| Crystal | System | Theory | Remark | E$_{vac}$(modified) − E$_{vac}$(unmodified), each relative to the potential deep in the slab [eV] |
|---|---|---|---|---|
| I-exchanged Si(111):H (one H per top Si atom) with 7.8 H per nm² converted to I | cell area 1.15 nm² | HSE06//r2SCAN+rVV10 | r2SCAN+rVV10 missed its lab check on level shifts | 0.39 |
| hydroxylated m-HfO$_2$($\bar{1}$11) (2.3 terminal and 2.3 bridging OH nm⁻²) after exchange of 1.5 OH nm⁻² for Cl | cell area 1.31 nm² | r2SCAN+rVV10 | - | 0.09 |